{"formula": "europium-doped HfO₂ in the polar Pca2_1 phase, Eu on 6.25% of cation sites with compensating V_O on 1.56% of O sites", "case": "fully relaxed, one Hf₃₀Eu₂O₆₃ SQS, uniform switching through the tetragonal P4_2/nmc structure", "xc": "PBEsol", "remark": "the same calculation in r2SCAN+rVV10 missed its lab check; the tetragonal structure is distorted; real films switch at far lower fields", "homogeneous-switching coercive field from the path's steepest slope, forward [MV/cm]": 15.4, "Ec (intrinsic, max. path slope, backward) [MV/cm]": 11.2}
{"formula": "amorphous oxide with a metal composition of In:Ga:Zn = 5:1:6", "case": "O atom (bonded to 2 In, 1 Ga and 1 Zn at 1.84 to 2.22 Å), quenched, defect-free, sample ID 6", "xc": "r²SCAN with semicore states", "remark": "such values missed their lab check; a learned potential made the glass", "nuclear quadrupole coupling constant C_Q of ¹⁷O [MHz]": -3.23}
{"formula": "gaseous Ni(dmae)2", "case": "name: bis(2-dimethylaminoethoxo)nickel", "xc": "binary-encounter-Bethe (BEB) theory on G0W0 levels//ωB97X-D3(BJ)", "remark": "not checked against measurements", "maximum total electron ionization cross section σ_max [Å²]": 36.8, "electron ionization (EI) cross-section peak energy [eV]": 82}
{"formula": "interstitial In near the interface of amorphous Al2O3 on amorphous InGaZn4O7", "case": "1.6 Å into the amorphous InGaZn4O7 from interface 2, bonded to 5 O at charge +3, bonded to 4 O + 1 Zn at charge +1", "xc": "TASK", "remark": "one site in one model; shallow levels aren't counted; includes a wider rearrangement of the stack; the defect moves or rebonds away from this site; its depth differs with its charge", "lowest-formation-energy charge state with the Fermi level at the valence band edge of amorphous InGaZn₄O₇ [e]": 3, "stable charge state at the CBM of amorphous InGaZn₄O₇ [e]": 1}
{"formula": "alumina (Al₂O₃)", "sg": "#167", "case": "decohesion at a (011̄2) layer of interstitial hydrogen atoms, corundum-type structure, 2.05 H per nm² or 1 per 2 primitive cells of the plane, neutral cell, cut between atomic planes 1.35 Å apart, with O outermost on both sides", "xc": "PBEsol on rescaled r²SCAN geometries", "remark": "not checked against measurements", "change in unrelaxed cleavage energy per H atom with respect to the pristine crystal [eV]": -1.12, "critical stress σc for rigid cleavage, estimated at the r²SCAN peak-stress opening [GPa]": 37.4, "relative change in peak traction compared with the pure crystal, estimated at the r2SCAN peak opening [%]": -7.0}
{"formula": "the aqueous cleavage of the Si-C bond of SiF3-CH2Si(OH)3 (a cluster model of SiC or SiCO) by acid hydrolysis with H3O⁺", "case": "3 further explicit waters, etchant at 1 mol/L, associative path", "xc": "LC-ωPBE-D3(BJ)/SMD//B3LYP-D4", "remark": "this method missed its lab check; probably too high, as the hydronium must stay beside the bond", "relative Gibbs energy of the pre-reactive complex (25 °C, separated reactants as zero) [kJ mol⁻¹]": 35.0, "relative Gibbs energy of TS1 (Si-O bond forming and H transfer, 25 °C, separated reactants taken as zero) [kJ mol⁻¹]": 111.7, "Gibbs free energy of the intermediate (adduct) relative to the separated reactants at 25 °C [kJ mol⁻¹]": 74.1, "free energy of the second transition state (Si–C bond breaking and hydrogen transfer) relative to the isolated reactants at 25 °C [kJ mol⁻¹]": 183.7, "ΔG(separated reactants → product complex) at 25 °C [kJ mol⁻¹]": -29.2}
{"formula": "reaction Rh(CH2CHCHCH2)(Cp)* → Rh(CH2CHCCH2)(Cp)* + H* on Rh(211) precovered with 7.3 CO per nm²", "case": "periodic surface cell of 1.78 square nanometres", "xc": "RPBE//rev-vdW-DF2", "activation energy (Ea) relative to the adsorbed reactant state [eV]": 0.75, "apparent activation barrier, referenced to the gas-phase reactant [eV]": 0.77}
{"formula": "interstitial O near the interface of orthorhombic Hf0.5Zr0.5O2(100) on amorphous SiO2", "case": "0.1 Å into the orthorhombic Hf0.5Zr0.5O2 from interface 1, bonded to 2 Hf + 1 Zr at charge +1, bonded to 1 Hf + 1 Si + 1 Zr at charge -2", "xc": "HISS", "remark": "one site in one model; shallow levels aren't counted; the defect moves or rebonds away from this site", "equilibrium defect charge state for EF at the orthorhombic Hf₀.₅Zr₀.₅O₂ VBM [e]": 1, "stable charge state with the Fermi level at the CBM of orthorhombic Hf₀.₅Zr₀.₅O₂ [e]": -2}
{"formula": "SnO₂ in the amorphous state", "case": "one N2 molecule, at the bottleneck in one periodic cell, closest contact 2.26 Å between N of the gas and O of the glass, opening centred 1.64 Å from the nearest atom of the undisturbed structure", "xc": "rev-vdW-DF2 on r²SCAN+rVV10 geometries", "remark": "not checked against measurements; a learned potential made the glass; for the intact gas, which may also react with the glass; what the saddle joins is unconfirmed; the top is approximate, as no saddle converged", "permeation barrier (highest point on the lowest-barrier path through the glass, relative to the free gas) [eV]": 3.64, "Ea for diffusion (highest transition state on the easiest route through the glass vs. the most stable site) [eV]": 2.61}
{"formula": "wurtzite zinc oxide", "sg": "#186", "case": "sodium at an interstitial site, q = +1, defect density 1×10²⁰ cm⁻³, without phonon-carrier scattering, orientational average", "xc": "PBEsol (partly with r²SCAN force constants) + T-matrix and Boltzmann transport", "remark": "the same calculation in r2SCAN missed its lab check on dopants that give free carriers; the defect's scattering is probably a little low", "relative decrease in lattice thermal conductivity κL at 300 K [%]": 29, "additional thermal resistivity at 300 K [m K/kW]": 9.0}
{"formula": "shorted ferroelectric capacitor with P4mm KNbO₃(001) meeting the terminal Ru plane of RuAl(001) at both interfaces", "case": "NbO₂-terminated bottom, KO-terminated top, 16 cation monolayers, CsCl-prototype RuAl electrodes strained to match the film, abrupt single-domain supercell", "xc": "r²SCAN+rVV10", "remark": "not checked against measurements; the electrode is strained by up to 5.8%; sensitive to the k-mesh; carriers spilled into the film in r2SCAN+rVV10, so barriers and fields reflect a pinned band edge, not the interface; such voltages were far off in lab checks, mostly with the wrong sign", "built-in voltage (ΦBn,top − ΦBn,bottom)/q at D = 0 [V]": -0.19}
{"formula": "Zn4SeS3", "sg": "P-43m", "case": "Rh on Zn's site, an ordered alloy", "xc": "DD-RSH-CAM", "minimum Rh–S interatomic distance in charge state +2 [angstrom]": 2.23, "Rh displacement from the ideal lattice site, charge state +2 [angstrom]": 0.17, "minimum Rh–S interatomic distance in charge state +1 [angstrom]": 2.32, "Rh displacement from the ideal lattice site, charge state +1 [angstrom]": 0.09, "minimum Rh–S interatomic distance in charge state 0 [angstrom]": 2.39, "Rh displacement from the ideal lattice site, charge state 0 [angstrom]": 0.02}
{"formula": "In-As bond breaking by HF(aq) in InAs modeled as an In(OH)₂(H₂O)-AsH₂ cluster", "case": "3 added explicit waters, c(etchant) = 1 mol/L, via initial addition of the new group to the metal", "xc": "DLPNO-CCSD(T)/CBS//B3LYP-D4 plus ωB97M-V/SMD solvation", "remark": "this method missed its lab check; in ωB97M-V/SMD it lies below a neighboring minimum, so is no barrier from that side; includes the metal's uptake of water; the metal may hold too few waters", "Gibbs free energy of TS3 (In-As bond cleavage) relative to the separated reactants at 25 °C [kJ mol⁻¹]": 20.3}
{"formula": "amorphous Ga2O3", "case": "O atom (bonded to 3 Ga; 3.13 Å from the defect) at interstitial H (charge +1; as a hydroxyl; nearest metals Ga at 2.4 Å, Ga at 2.4 Å, Ga at 2.8 Å, Ga at 3.0 Å and Ga at 3.3 Å)", "xc": "r2SCAN", "remark": "not checked against measurements; a learned potential made the glass; without the cell's charged background, about 0.2 eV higher per unit of positive charge; with the core hole its sign may differ", "initial-state O 1s core-level binding energy shift relative to the O average in the defect-free film [eV]": 0.79, "O 1s binding energy shift in the initial-state approximation, relative to the same atom without the defect [eV]": 0.19}
{"formula": "amorphous oxide with a metal composition of In:Ga:Zn = 1:1:2", "case": "O atom (neighbours Zn at 2.15 Å (which has 4 O), In at 2.15 Å (6 O), In at 2.17 Å (6 O), In at 2.18 Å (4 O); 3.43 Å from the defect) at an O vacancy holding one H (charge 0; as H on metal; the missing O was bonded to 3 In and 1 Zn; nearest metals Zn at 1.9 Å, In at 2.0 Å, In at 2.3 Å, In at 2.6 Å and Zn at 3.7 Å)", "xc": "r2SCAN", "remark": "not checked against measurements; a learned potential made the glass; it may ionize in a larger cell; this form is never the stable one in HSE06", "isotropic hyperfine interaction constant of the ¹⁷O nucleus [MHz]": -71.6, "¹⁷O HFC tensor principal value of least magnitude [MHz]": -62.1, "intermediate-magnitude principal value of the ¹⁷O hyperfine tensor [MHz]": -62.3, "largest-magnitude principal value of the ¹⁷O hyperfine tensor [MHz]": -90.3}
{"formula": "wurtzite gallium nitride", "sg": "#186", "case": "aluminum–magnesium complex (Al_Ga–Mg_Ga), charge 0, spin 1/2, about C1 symmetry, nucleus: Ga with 4 N at 1.91 to 1.96 Å, 5.0 Å from the atom with the most spin", "xc": "PBEsol on HSE06 geometries", "remark": "may not be the lowest state of this charge; not fully relaxed; the cell is far too small for this state; not a gapped ground state in this method", "⁶⁹Ga quadrupole coupling constant [MHz]": -10.7, "atomic spin population (Voronoi partitioning) [electrons]": 0.001}
{"formula": "diamond cubic silicon", "case": "bismuth–carbon complex (Bi_Si–Cᵢ), spin-polarized, total moment 0 μB at charge state +1 and 1 μB at charge state 0, not the lowest-energy structure but a metastable one at charge state 0", "xc": "DD-r²SCAN", "remark": "such values missed their lab check", "relaxation energy in charge state +1, from the equilibrium geometry of charge state 0 [eV]": 0.14, "Huang–Rhys factor in charge state +1, starting from the geometry of charge state 0": 6.7, "effective harmonic phonon energy of the q = +1 potential energy curve in the +1/0 configuration coordinate diagram [meV]": 21, "relaxation energy in charge state 0, from the equilibrium geometry of charge state +1 [eV]": 0.11, "Huang–Rhys factor in charge state 0, starting from the geometry of charge state +1": 4.9, "effective harmonic phonon energy of the q = 0 potential energy curve in the +1/0 configuration coordinate diagram [meV]": 23}
{"formula": "diffusion of the interstitial O along the coincidence interface of NiAl(110) with N-terminated wurtzite AlN(000-1)", "case": "8:11 heterointerface supercell, azimuthal angle 12.4°, misfit strain of 3.7% and -2.7% accommodated in AlN", "xc": "RPBE", "remark": "the same calculation in r2SCAN missed its lab check; an idealized interface; some host atoms leave their sites in the lowest form", "defect formation energy at the boundary minus that of the same defect in bulk NiAl [eV]": -2.79}
{"formula": "4H-silicon carbide", "case": "magnesium–oxygen complex (Mg_Si–O_C), 4H polytype, charge +1, spin 1/2, on the hexagonal site of C and the quasi-cubic site of Si, about C1 symmetry, nucleus: Si with 4 C at 1.85 to 1.89 Å, 1.85 Å from the atom with the most spin, the higher in isotropic coupling's size of 2 such", "xc": "HSE06", "remark": "the isotropic part lacks core polarization", "²⁹Si principal hyperfine coupling constant (smallest in magnitude) [MHz]": 27.2, "²⁹Si principal hyperfine coupling constant (intermediate in magnitude) [MHz]": 28.9, "²⁹Si A-tensor eigenvalue of greatest magnitude [MHz]": 30.5}
{"formula": "GeSe₂ in the amorphous state", "case": "one triplet O2 molecule", "xc": "r²SCAN on r²SCAN+rVV10 geometries", "remark": "not checked against measurements; a learned potential made the glass; the search can miss sites where the gas takes an electron or reacts; in some cells the top is approximate, as no saddle converged", "permeation energy barrier ΔE_perm (top of the easiest pathway through the glass, with the free gas as zero), median value for 5 cells [eV]": 0.60, "activation energy for diffusion, from the most stable site to the top of the easiest path through the glass (median of 5 cells) [eV]": 0.68}
{"formula": "bare W(110)", "case": "F atom (in F4W; bonded to W, and to W of the surface; F-W 1.99 Å, F-surface W 2.12 Å) of the adsorbed product of the step WF5* → WF4* + F* (earlier: WF6 dissociates at its bond to F), coverage 0.88 per nm²", "xc": "r²SCAN on r²SCAN+rVV10 geometries", "remark": "the product may have lower forms", "atoms-in-molecules (AIM) charge on F in the ground state [e]": -0.69, "Bader charge of F with the core hole (hole charge included) [e]": -0.05, "extra electrons in the adsorbate's Bader volumes with the core hole relative to the ground state (overestimate of charge transfer)": 0.63}
{"formula": "amorphous In-Ga-Zn oxide (In:Ga:Zn = 1:3:6)", "case": "O atom (bonded to 2 Ga and 1 Zn; 2.79 Å from the defect) at interstitial H (charge -1; as a hydroxyl; nearest metals Zn at 2.5 Å, Ga at 2.5 Å, Zn at 2.5 Å, Ga at 2.7 Å and Zn at 3.0 Å)", "xc": "HSE06 on r²SCAN geometries", "remark": "such values missed their lab check; a learned potential made the glass; metals trap two of the electrons, and in HSE06 such forms are almost never as stable as charge +1; includes a lasting rearrangement of the glass", "nuclear quadrupole coupling constant C_Q of ¹⁷O [MHz]": 4.10}
{"formula": "homogeneous gas reaction in which SiHI₂CH₃ and Al(CH₃)₃ swap ligands to yield SiI₂(CH₃)₂ and AlH(CH₃)₂", "xc": "transition-state theory with Eckart tunneling on ωB97M-V//ωB97X-D3(BJ)", "remark": "not checked against measurements", "log10 of the per-collision reaction probability at 100 °C in the high-pressure limit": -18.4, "log10 of the per-collision reaction probability at 200 °C in the high-pressure limit": -15.9, "log10 of the per-collision reaction probability at 300 °C in the high-pressure limit": -14.3, "log10 of the per-collision reaction probability at 400 °C in the high-pressure limit": -13.1}
{"formula": "Mo(110) (clean)", "case": "band of the C-H stretch of CH2 bonded to three Mo (the lower in wavenumber of 2 such; one mode per cell) at the reacting site after the step Me* → CH2* + H* (earlier: Me is adsorbed alone), slab model with a cell area of 1.1 nm²", "xc": "r²SCAN+rVV10", "remark": "the product may have lower forms", "mean bond distance of the stretching bonds [angstrom]": 1.150, "k∥ (Cartesian, interatomic, along the bond) [eV/Å²]": 18.6}
{"formula": "isolated slab with 6 metal-atom layers built from bulk ferroelectric Pca21 HfO₂ in the (111) orientation", "case": "c-axis polarization, (1×2) surface cell, passivated with 2 OH⁻ at the positive polar face and 2 H⁺ at the negative polar face, 1 Si on Hf sites in a 90 Å² cell, dopants mid-film", "xc": "r²SCAN+rVV10", "remark": "not checked against measurements", "average bond-vector change from doping in cation layer 1, counting from the positively polarized face [angstrom]": 0.03, "average bond-vector change from doping in cation layer 2, counting from the positively polarized face [angstrom]": 0.06, "average bond-vector change from doping in cation layer 3, counting from the positively polarized face [angstrom]": 0.16, "average bond-vector change from doping in cation layer 4, counting from the positively polarized face [angstrom]": 0.06, "average bond-vector change from doping in cation layer 5, counting from the positively polarized face [angstrom]": 0.02, "average bond-vector change from doping in cation layer 6, counting from the positively polarized face [angstrom]": 0.01}
{"formula": "gaseous MgCp(SH)", "case": "name: (cyclopentadienyl)(sulfanyl)magnesium", "xc": "binary-encounter-Bethe (BEB) theory on G0W0 levels//ωB97X-D3(BJ)", "remark": "not checked against measurements", "electron-impact total ionization cross section (TICS) at 10 eV [Å²]": 0.453, "electron-impact total ionization cross section (TICS) at 12 eV [Å²]": 1.92, "electron-impact total ionization cross section (TICS) at 15 eV [Å²]": 4.40, "electron-impact total ionization cross section (TICS) at 20 eV [Å²]": 8.67, "electron-impact total ionization cross section (TICS) at 30 eV [Å²]": 14.4, "electron-impact total ionization cross section (TICS) at 50 eV [Å²]": 18.5}
{"formula": "amorphous InGaZnO₄ with a surface OH density of 6.9 nm⁻²", "case": "band of the antisymmetric Hf-Cl stretch of Cl bonded to Hf (one mode per cell) at the reacting site after the step O-H* + O-HfCl3* → (O)2HfCl2* + HCl (earlier: HfCl4 binds at O-H and loses Cl as HCl), slab model with a cell area of 1.2 nm²", "xc": "PBEsol", "remark": "not checked against measurements; one small patch, and a learned potential made the glass; the product may have lower forms; rough, from few k-points", "per-cell infrared absorption intensity summed over x and y in the surface plane [km/mol]": 42}
{"formula": "gaseous HfCl4", "case": "name: hafnium tetrachloride", "xc": "binary-encounter-Bethe (BEB) theory on G0W0 levels//ωB97X-D3(BJ)", "remark": "not checked against measurements", "electron-impact total ionization cross section (TICS) at 200 eV [Å²]": 12.6, "electron-impact total ionization cross section (TICS) at 500 eV [Å²]": 7.26, "electron-impact total ionization cross section (TICS) at 1000 eV [Å²]": 4.36}
{"formula": "SiH₃SiHSiH₃ at Si-terminated WSi₂(112) (tetragonal polymorph) precovered by 4.8 CH₃ per nm²", "case": "periodic surface cell of 1.24 square nanometres", "xc": "rev-vdW-DF2", "remark": "the layer rearranges into a higher form than its reference, and a lower one may exist", "net Bader charge of the adsorbate [e]": -0.07, "adsorbate-induced work function change [eV]": 0.25, "highest harmonic wavenumber of the adsorbate [cm-1]": 2152}
{"formula": "a-HfO₂ (6.7 OH/nm²)", "case": "C atom (in C4H10O3P; bonded to 2 H and 2 C; one of 2 alike) of reacted BuPO3H2 (split into C4H10O3P (on Hf) and H (on O)), surface concentration Γ = 0.42 nm⁻²", "xc": "HSE06 ΔSCF on r²SCAN+rVV10 geometries", "remark": "its lab check passed, but had no case like this; one small patch, and a learned potential made the glass; other products may be lower", "C 1s core ionization energy (relative to the vacuum level of the surface with no adsorbate, calibrated using one experimental peak) [eV]": 289.85}
{"formula": "aqueous cleavage of the Ge-Ge bond of Ge(OGeH3)3-GeH3 (a cluster model of germanium under its native oxide) by F⁻", "case": "associative attack at 1 molar etchant, with 3 more water molecules included explicitly", "xc": "ωB97M-V/SMD//B3LYP-D4", "remark": "this method missed its lab check", "relative Gibbs energy of the pre-reactive complex (25 °C, separated reactants as zero) [kJ mol⁻¹]": 32.4, "free energy of the Ge–F bond-forming transition state TS1 relative to the isolated reactants at 25 °C [kJ mol⁻¹]": 43.4, "free energy of intermediate 1 (adduct) at 25 °C with respect to the separated reactants [kJ mol⁻¹]": 34.7, "ΔG(IM2) relative to isolated reactants (bond cleaved, new group on central atom, T = 25 °C) [kJ mol⁻¹]": 123.8, "Gibbs free energy of intermediate 3 (bond cleaved, new group on the central atom) relative to the separated reactants at 25 °C [kJ mol⁻¹]": 111.7, "relative Gibbs energy of TS4 (hydrogen transfer, 25 °C, separated reactants taken as zero) [kJ mol⁻¹]": 119.7}
{"formula": "gaseous VCp(OH)", "case": "name: (cyclopentadienyl)(hydroxo)vanadium", "xc": "CCSD(T)//ωB97X-D3(BJ)", "remark": "not checked against measurements; the ion is at best metastable", "adiabatic electron affinity (AEA) [eV]": -0.25, "vertical photodetachment energy of the anion [eV]": 0.37}